First-principles data

amorphous Al2O3 with 7.2 OH per nm², surface O atom (bonded to H and 2 Al, and to W of the adsorbate; donating an H bond to O; 1.3 Å below the adsorbate-free surface's top heavy atom) beside intact adsorbed W(NtBu)2(NMe2)2, coverage 0.45 per nm² by r2SCAN on r2SCAN+rVV10 geometries (remark: one small patch, and a learned potential made the glass; the surface is metastable, as it has a lower form; at best metastable, as a reacted form is lower) => O Bader charge (ground state) -1.50 e, Bader charge on O in the core-hole state, including the charge of the hole -0.98 e